PBEsol on r2SCAN+rVV10 geometries predicts that a (110) superlattice of perovskite BaTiO3 and BaSnO3 (2 and 2 cation planes in turn, stress-free, space group Pma2, pseudocubic axes a ≤ b) (remark: not checked against measurements) has a mean Born effective charge of Sn along a of 4.87 e, a mean Born effective charge of Sn along b of 4.87 e, a mean Born effective charge of Sn along c of 4.48 e, a mean Born effective charge of O along a of -2.76 e, a mean Born effective charge of O along b of -2.76 e and a mean Born effective charge of O along c of -2.57 e.